First-principles data

compound, space group, case, method, remark, result, lab value
Pd3PtS4, "Fmmm, No. 69", -, DFT-PBEsol, -, bulk modulus 122 GPa, -
Sc2Al2SiO8, "C2/m, No. 12", -, RPBE, -, computed band gap 3.93 eV, -
chalcopyrite cadmium tin arsenide, "I-42d, No. 122", "(110) surface, film 6.5 angstroms in thickness", PBE+D3, -, ionization energy 4.88 eV, -
ordered Mg0.5Zn0.5O, "P3m1, No. 156", "neutral vacancy on the O sublattice (V_O) (next to 3 Mg and 1 Zn), 36-site supercell, all Δμ = 0 relative to the elemental phases", DFT (LDA), doubtful: it includes the strain energy of another functional's geometry, formation energy 6.12 eV, -
HfNb2VO8, "Pmmm, No. 47", -, PBE+U, doubtful: it includes the strain energy of another functional's geometry, energy of mixing from HfV3O8 and HfNb3O8 in the Pmmm structure -125.7 meV/atom, -
hafnium germanate, "C2/m, No. 12", -, DFT-PBEsol, -, density 6.821 g/cm³; mean distance to the nearest neighbour 1.841 Å; lattice constant a 11.94 Å; lattice constant b 3.864 Å; lattice constant c 7.144 Å; β of the conventional cell 111.4 °, -
FeCoSi4, "R-3m, No. 166", "(11-20) surface, film 3.8 angstroms in thickness", DFT-PBEsol, doubtful, work function 4.83 eV, -
CeZrO2S2, R3m, "sheet, 1 layer", DFT-HSE06, -, computed band gap 2.07 eV, -
tungsten, -, "(110) surface, film 6.7 angstroms in thickness", spline MEAM (force field), -, surface energy 2.93 J/m², W (Im-3m): mean surface energy = 2.8 J/m² (crystal-vapor)
gallium(II) sulfide, "P-6m2, No. 187", "nanosheet, 4-layer", PBE+D3(BJ), doubtful, electron effective mass 0.46 electron masses, -
TaCu, P-6m2, "(11-20) surface, 7.0 Å film", DFT-PBE, -, work function 3.76 eV, -
VSi3C4, "P3m1, No. 156", "neutral vacancy on the C sublattice (v_C) (site 2 of 4), 32-site supercell, all Δμ = 0 relative to the elemental phases", MACE-MPA-0 (machine-learned potential), -, formation energy 1.76 eV, -